optB88-vdW//rev-vdW-DF2 run on dissociation of adsorbed SiH3N(CH3)2 into adsorbed N(CH3)2 and SiH3 on the Si-terminated (112) surface of tetragonal MoSi2 carrying 19.4 Mo atoms per nm², surface cell area 1.24 nm² (remark: the same calculation in rev-vdW-DF2 missed its lab check on clean surfaces' barriers; the surface itself rearranges; the layer rearranges into a lower form than its reference; an adsorbed state may be short-lived; it may split as it lands; the barrier may be too high, as the path starts above the reactants' lowest state; the layer rearranges into a higher form than its reference, and a lower one may exist) finished: reaction barrier measured from the adsorbed reactant = 1.45 eV
r2SCAN on HSE06 geometries run on HfZrO4 (space group Pc), Sb on Hf's site, polar orthorhombic phase, Hf and Zr in alternate (001) planes, charge 0, spin 1/2, about C1 symmetry, nucleus: Zr with 7 O at 2.05 to 2.31 Å, 3.6 Å from the atom with the most spin (remark: this charge is never the stable one; the isotropic part is numerically unsure by about 3 MHz; the isotropic part lacks core polarization; in a test radical the isotropic part was over 25% off the all-electron value) finished: isotropic component of the ⁹¹Zr hyperfine tensor = 3.57 MHz
r2SCAN+rVV10 run on bridged organosilica glass (SiCOH) with 25% CH2 and 75% O bridges (simulated as Si32C16O48H32), reaction Si-O + H2S → Si-SH + H-O of one molecule with one Si-O bond, reacted configuration for one typical 1.62 Å bond, starting first shell of attacked Si: 4 O, of departing O: 2 Si, starting angle at O 136° (remark: the glass is a bond-switching model) finished: Bader atomic charge Q of the attacked silicon centre = 3.13 e, Bader charge on the leaving O atom = -1.49 e, Bader charge on the S atom of the molecule = -0.68 e, QTAIM charge of the transferred H atom = 0.68 e
PBEsol run on Ni2Al3 (space group P-3m1), randomly placed interstitial O atoms, 6.0 per 100 lattice sites, begun near sites of Ni, with those atoms pushed between the sites instead (remark: not fully relaxed) finished: calculated density = 4.94 g cm⁻³, volumetric strain with respect to the ideal crystal with an equal number of sites (error bar of at least 0.5 percentage points) = 1.4 %
r2SCAN ΔSCF on r2SCAN+rVV10 geometries run on θ-TaN(0001), with a full layer of NH in the places of the next N, N atom (in C6H18HfN3; bonded to 2 C and Hf; accepting an H bond from N; one of 3 alike) of the adsorbed product of the step N-H* + Hf(NMe2)4 → N-Hf(NMe2)3* + HNMe2, coverage 1.12 per nm² (remark: not checked against measurements; an idealized termination; the program warned about the relaxation's electronic state; the slab is probably too thin, so it may be 0.4 eV off; the product may have lower forms) finished: N 1s core-level shift relative to N bonded to 2 C and Hf in gas-phase Hf(NMe2)4 (adsorbate-free surface's work function added) = -2.57 eV, initial-state contribution to ΔE_B(N 1s), referred to the vacuum level by adding the adsorbate-free slab's work function, relative to the N site with one Hf and 2 C neighbors in Hf[N(CH3)2]4(g) = -1.04 eV, final-state (screening) part of the N 1s shift (relative to N bonded to 2 C and Hf in gaseous Hf(NMe2)4, after adding the adsorbate-free surface's work function) = -1.53 eV
r2SCAN run on amorphous In-Ga-Zn oxide (In:Ga:Zn = 3:2:1), O atom (bonded to 1 In and 2 Ga at 1.85 to 2.20 Å), defect-free, quenched sample 6 (remark: such values missed their lab check; a learned potential made the glass) finished: ¹⁷O QCC (C_Q) = 5.50 MHz, η_Q = 0.54
r2SCAN run on rhodium silicide (space group #62), Sn hopping between interstitial positions, lattice parameters b < a < c (remark: not checked against measurements) finished: migration energy along [010] = 2.42 eV, in-plane migration barrier, (100) plane = 2.62 eV, barrier to long-range 3D migration = 2.64 eV, transition-state solution energy of Sn, highest saddle, vs. elemental bulk Sn = 5.67 eV
HSE06-D3(BJ)//r2SCAN+rVV10 with a ωB97M-V cluster correction run on α-cristobalite SiO2(101) at a surface fluorine density of 4.9 nm⁻², etch step (*O)SiF3 + F(g) → *O• + SiF4(g) (F• breaking the last Si-O back bond, from the Si side; once the site has reacted with 2 HF), 1.63 nm² surface cell (remark: not checked against measurements) finished: initial-state adsorption energy E_ads (negative values indicate binding) = -0.06 eV, ΔE_r from isolated reactants to desorbed products = -0.52 eV, reaction energy from the separated reactants to the adsorbed products, before desorption = -0.88 eV, desorption energy of the gaseous reaction product = 0.36 eV
RPBE on r2SCAN geometries run on ZrC (space group Fm-3m), dissolved Rh, rich limits set by the pure elements or spontaneous vacancies, ignoring other compounds (remark: the same calculation in r2SCAN missed its lab check) finished: equilibrium E_a for C-vacancy-assisted diffusion from the ground-state site, Zr-rich = 2.13 eV, activation energy for C-vacancy-mediated diffusion at equilibrium under C-rich conditions, referenced to the most stable site = 4.73 eV
r2SCAN on r2SCAN+rVV10 geometries run on bare (111) surface of cubic bixbyite In2O3, C atom (bonded to 3 H and C; one of 2 alike) of intact adsorbed acetylacetone (enol), θ = 0.56 nm⁻² (remark: at best metastable, as a reacted form is lower) finished: ground-state partial charge on C from Bader analysis = 0.00 e, Bader atomic charge q(C) in the core-hole final state, hole charge counted = -1.10 e, Bader electron gain ΔN of the adsorbate in response to core ionization (overestimates the transferred charge) = 0.20, max–min spread in initial-state C 1s chemical shifts among like atoms = 0.26 eV
r2SCAN+rVV10 run on a-ZrO2, reaction Zr-O + HBr → Zr-Br + H-O of one molecule with one Zr-O bond, product state for one 1.96 Å Zr–O bond chosen for a low-energy transition state, attacked Zr bonded to 6 O, leaving O bonded to 2 Zr with a bond angle of 146° (remark: a learned potential made the glass; other bonds change too) finished: d(Zr–O) between the attacked and leaving atoms = 2.70 Å, d(Zr–Br) between the attacked atom and the Br from the molecule = 2.69 Å, distance between the Br of the molecule and the transferred H = 2.47 Å, distance between the leaving O and the transferred H = 0.98 Å
PBEsol + Kubo-Greenwood run on Mo (space group Im-3m), randomly placed Zn atoms on Mo sites, 12.0 per 100 lattice sites, atoms at rest, averaged over directions finished: electrical resistivity in the T → 0 limit = 67.5 μΩ cm, ρ_res/c (c = defect concentration) = 5.6 μΩ cm per % of sites
r2SCAN run on amorphous GaZnO_x (Ga/Zn = 2/1), O atom (bonded to 3 Ga; 3.58 Å from the defect) at interstitial H (charge +1; as a hydroxyl; nearest metals Ga at 2.4 Å, Zn at 2.5 Å, Zn at 2.6 Å, Ga at 2.8 Å and Ga at 3.1 Å) (remark: such values missed their lab check; a learned potential made the glass) finished: ¹⁷O QCC (C_Q) = 5.27 MHz, η_Q = 0.79
r2SCAN with HSE06 band edges + a hydrogenic model with r2SCAN's band mass run on MgZnO2 (magnesium zinc oxide) (space group #26), Er_Mg center, ordered alloy (remark: the host's gap may be too narrow; this method missed its lab check; 4f levels left out) finished: (0/+1) level relative to the valence band maximum = 3.78 eV, (0/+1) level's depth below the conduction band minimum = 0.08 eV
r2SCAN run on amorphous InGaO_x (In/Ga = 1/1), O atom (bonded to 1 In and 2 Ga; to 2 In and 2 Ga without the defect; 2.54 Å from the defect) at an O vacancy holding two H (charge 0; as two H on metals; the missing O was bonded to 3 In and 1 Ga; nearest metals In at 1.9 Å, In at 2.1 Å, Ga at 2.4 Å, In at 2.5 Å and In at 3.9 Å) (remark: not checked against measurements; a learned potential made the glass; with the core hole its sign may differ) finished: initial-state O 1s core-level shift (CLS) from the mean O binding energy in the defect-free film = 0.53 eV, change in the atom's initial-state O 1s binding energy on introducing the defect = 0.22 eV
r2SCAN run on Nb (space group Im-3m), free-standing 1.17 nm thick (110) film, 5 atomic layers, with 6.4 O atoms/nm² adsorbed in an ordered layer on the top face, 300 K, current along [001] (remark: not checked against measurements) finished: ballistic conductance normalised to width = 19.8 G₀/nm, ballistic Landauer conductance per cross-sectional area G/A = 1.31 ×10¹⁵ S/m², ballistic conductance per unit area relative to bulk = 0.685, σ/σ_bulk (same constant τ) = 0.539, ballistic conductance relative to the clean film along the same crystal direction = 0.793
r2SCAN run on N_O-F complex near the a-SiO2/a-InGaZnO4 interface, depth in a-InGaZnO4 = 3.0 Å, relative to interface 1 (remark: one site in one model; one charge is only metastable; the glass itself may hold the carrier; includes a wider rearrangement of the stack; its depth differs with its charge; the same calculation in HSE06 missed its lab check) finished: E(+1/0) − E_V, with E_V of amorphous InGaZnO4 = 1.66 eV, E(0/-1) − E_V, with E_V of amorphous InGaZnO4 = 1.60 eV
r2SCAN run on amorphous InGaO_x (In/Ga = 1/5), O atom (bonded to 1 In and 2 Ga; 3.92 Å from the defect) at an O vacancy (charge 0; the missing O was bonded to 3 Ga; nearest metals Ga at 1.9 Å, Ga at 2.2 Å, Ga at 2.4 Å, Ga at 2.6 Å and Ga at 3.9 Å) (remark: not checked against measurements; a learned potential made the glass; with the core hole its sign may differ) finished: initial-state O 1s core-level shift (CLS) from the mean O binding energy in the defect-free film = -0.26 eV, change in the atom's initial-state O 1s binding energy on introducing the defect = 0.31 eV
r2SCAN on HSE06 geometries run on wurtzite GaN (space group P63mc), Fe on Ga's site next to interstitial F, charge -1, spin 5/2, about Cs symmetry, nucleus: N with 3 Ga at 1.90 to 1.99 Å and 1 Fe at 2.04 Å, 2.04 Å from the atom with the most spin, mean of 2 alike finished: ¹⁴N NQCC = -0.95 MHz, N↑ − N↓ in the atom's Voronoi cell = 0.178 electrons
RPBE ΔSCF on r2SCAN+rVV10 geometries run on bare NiAl(110), C atom (bonded to H and 2 C, and to Ni of the surface; one of 4 alike) of intact adsorbed CpH, coverage 1.08 per nm² (remark: not checked against measurements) finished: core-level C 1s binding-energy shift (relative to C bonded to H and 2 C in gaseous CpH, a mean over 4 such atoms, after adding the adsorbate-free surface's work function) = -1.27 eV
PBEsol on HSE06 geometries run on zinc-blende GaAs (space group F-43m), Zr on Ga's site, charge 0, spin 1/2, about D2 symmetry, nucleus: Zr with 4 As at 2.61 Å, part of the defect and with the most spin (remark: hardly checked against measurements for such a metal; the orbital term is left out, and may be large; the isotropic part lacks core polarization) finished: Zr-91 spin-dipolar hyperfine constant A_dip (A∥ = A_iso + 2A_dip) = 14.2 MHz
DD-RSH-CAM run on silicon carbodiimide nitride (space group #41), Mo_i center (remark: a lower state may be missing; less sure for a partly filled d or f shell; this method missed its lab check) finished: (+2/+3) level relative to the valence band maximum = 1.48 eV, (+2/+3) level's depth below the conduction band minimum = 5.98 eV, (0/+2) level relative to the valence band maximum = 3.43 eV, (0/+2) level's depth below the conduction band minimum = 4.03 eV, (-1/0) level relative to the valence band maximum = 4.48 eV, (-1/0) level's depth below the conduction band minimum = 2.98 eV
HISS run on monoclinic HfO2 (space group P21/c), vacancy of Hf next to a vacancy of O, on the O site with 3 Hf neighbours at a mean 2.08 Å, net spin 0 μB at charge 0 and 1 μB at charge -1, in a metastable form at charge 0 (remark: a lower electronic state was found; one charge is never the lowest (negative U); the carrier changes its orbital on the way; one vibration describes it poorly; such barriers missed their lab check, and real ones can be far lower) finished: activation barrier for capture of an electron at charge 0, Marcus model = 0.00 eV
RPBE ΔSCF on r2SCAN+rVV10 geometries run on Ru(0001) surface with a 1/4 ML p(2×2) oxygen adlayer in hcp hollow sites, C atom (bonded to 3 H and C; one of 8 alike) of intact adsorbed Hf(NEt2)4, θ = 0.57 nm⁻² (remark: its lab check passed, but had no case like this; the hole is probably overscreened in this small cell; a charge-transfer final state, so the main line may lie higher) finished: C 1s binding energy (referenced to the Fermi level, calibrated to one measured line) = 285.11 eV